First-principles data

HfTi2SSe5 [P3m1] by HSE06+D3(BJ) (remark: doubtful: it includes the strain energy of another functional's geometry) => ΔHf -1.40 eV/atom
ordered ZnS₀.₅Te₀.₅ [P3m1, No. 156] by r2SCAN+D3(BJ)-ATM+SOC => computed minimum direct band gap 0.463 eV